[RPBE//rev-vdW-DF2] the reaction SiHF* → SiH* + F* on Pt(111) (remark: not checked against measurements): ΔE_rxn (species adsorbed separately) = 1.69 eV
[rev-vdW-DF2] *CH3CH2I → *CH2CH2I + *H on CO*-precovered Rh(111), 9.9 CO* nm⁻², supercell area of 1.01 nm² (remark: not checked against measurements): ΔE_rxn (species adsorbed separately) = 0.87 eV
[RPBE//rev-vdW-DF2] adsorbed CH3N → adsorbed CH2N + adsorbed H on θ-CuAl2(101) with Al/Cu termination (remark: not checked against measurements): ΔE_rxn (species adsorbed separately) = 0.98 eV
[rev-vdW-DF2] CH3NCH* → CH3NC* + H* on Ni(111) (remark: not checked against measurements): ΔE_rxn (species adsorbed separately) = -0.20 eV
[r2SCAN+rVV10//rev-vdW-DF2] reaction MoH2Cp2* → MoH2(Cp)* + (Cp)* on Mo(111) (remark: this method puts whole depositions too far uphill; an adsorbate's ring lies on the surface, and has nearly left its metal): ΔE_rxn (species adsorbed separately) = -0.51 eV
[rev-vdW-DF2//r2SCAN+rVV10] clean Y2O3(111) slab with the bixbyite structure, ligand transfer O* + Hhfac → O-H* + hfac*, which hands hfac to a top Y atom (originally bonded to 5 O), 1.94 nm² supercell (remark: not checked against measurements): reaction energy from the separated reactants to the product = -2.99 eV, reaction energy for the most stable surface form found, from separated reactants to product = -3.17 eV
[RPBE//rev-vdW-DF2] the reaction Al(CH3)F* → AlF* + CH3* on Al/Ru-terminated RuAl(110) (remark: this method puts whole depositions too far uphill): ΔE_rxn (species adsorbed separately) = -0.10 eV
[r2SCAN+rVV10//rev-vdW-DF2] the reaction CH3NH* → CH3N* + H* on Al/Cu-terminated η2-CuAl(001) (axes b < c < a) (remark: not checked against measurements): ΔE_rxn (species adsorbed separately) = 0.87 eV